Simulation summary

DFT-r2SCAN run on Ca2SCl2 [P-3m1] finished: formation energy = -2.62 eV/atom